{"compound": "HgGeBrCl5", "system": "nanosheet", "method": "DFT-PBEsol", "remark": "doubtful: the cell and its end members may not have kept one structure", "ΔE_mix vs. isostructural 2D HgGeCl6 and 2D HgGeBr6 [meV/atom]": -1.329}